{"compound": "AgMnTiTe4", "space_group": "Imma", "method": "HISS", "computed band-gap energy [eV]": 0.00}